Simulation summary

r²SCAN + harmonic transition-state theory run on three-coordinated Si defect (2 × Si, 1 × O neighbors) near the interface of Si(001) with a SiO2/HfO2 stack, SiO2 next to the Si, 0.6 Å into the Si from interface 1, the upper (001) face of Si against SiO2, total charge 0, reaction: Si• + NH3 → Si-NH2 + H (remark: one path at one site in one model; the bonds that change differ from those named; the released atom ends up bonded, not free; may include a change elsewhere in the stack; the products have a lower arrangement; only H's modes are counted; no tunnelling; not checked against measurements) finished: H/D KIE for the reverse step at 125 °C = 2.6, H/D KIE for the reverse step at 400 °C = 1.9